First-principles data

The (010) facet of anticotunnite Mg$_2$Si (8.3 Å slab) was studied in PET-OMat-S (machine-learned potential), where its specific surface energy equals 0.8 J/m2.
The (100) facet of SrMg$_2$Ag$_4$ [I4/mmm, #139] (10.7 Å slab) was studied in HSE06 (remark: doubtful: it includes the strain energy of another functional's geometry), where its specific surface energy equals 0.9 J/m2.
Within r2SCAN+SOC, the (100) facet of Ga$_4$AlPSb$_4$ [Imm2, #44] (8.5 Å slab) (remark: doubtful: it includes the strain energy of another functional's geometry) is found to have a specific surface energy of 0.6 J/m2.
The (100) surface of perovskite LuGaO3 [Pnma] (8.3 Å film) was studied in MACE-MPA-0 (machine-learned potential), where its specific surface energy equals 1.3 J/m2.
Within HSE06, the (110) facet of MgYHgTl [F$\bar{4}$3m, #216] (12.7 Å slab) (remark: doubtful: it includes the strain energy of another functional's geometry) is found to have a specific surface energy of 0.8 J/m2.
The (110) facet of Ba$_2$SrCa [P4mm, #99] (6.8 Å slab) was studied in r2SCAN+D3(BJ)-ATM+SOC (remark: doubtful: it includes the strain energy of another functional's geometry), where its specific surface energy equals 0.4 J/m2.
Within PBEsol, the (010) facet of V$_2$HfMoO$_8$ [Cmm2, #35] (10.0 Å slab) is found to have a specific surface energy of 0.8 J/m2.
The (101) surface of Mg2La3In [P4/mmm] (14.8 Å film) was studied in PBEsol, where its specific surface energy equals 0.9 J/m2.